{"formula": "Au3In", "case": "(100) film, about 7 Å thick, with Cd for the outermost Au", "xc": "PBEsol", "mean nearest-neighbour (NN) spacing [Å]": 2.935, "z_max − z_min of the atomic positions [Å]": 5.330, "distance from a substituent to the closest unsubstituted atom of the slab [Å]": 2.956}